Computed values

zinc-blende ZnSe in F-43m, (110) surface, 12.0 Å film
functional: PBE
computed lowest direct band-gap energy E_dir: 1.652 eV
experimental value: bulk ZnSe (sphalerite, F-43m): band gap 2.58 eV (at Γ)